Simulation summary

* calcium wolframate (C2/c, No. 15), antimony atom occupying a tungsten lattice site, site fraction 1/4: PBEsol+SOC total magnetic moment per cell 0.998 μ_B, largest local spin magnetic moment μ_spin 0.169 μ_B, maximum absolute local orbital moment 0.002 μ_B
* CdBiS2Cl (C2/m, No. 12), neutral bismuth-on-cadmium antisite defect (next to 6 S), simulation box of 30 atoms: DFT-PBEsol (remark: doubtful) total magnetic moment per cell 0.500 μ_B, largest local spin magnetic moment μ_spin 0.099 μ_B
* Ba3SrTa2O9 (P-3m1, No. 164), nickel atom occupying a tantalum lattice site, site fraction 1/4: r²SCAN+rVV10 total magnetic moment per cell 1 μ_B, largest local spin magnetic moment μ_spin 0.223 μ_B
* Zr2N2Se (P63/mmc, No. 194), germanium atom occupying a nitrogen lattice site, site fraction 1/16: DFT (LDA) (remark: doubtful) total magnetic moment per cell 0.010 μ_B, largest local spin magnetic moment μ_spin 0.002 μ_B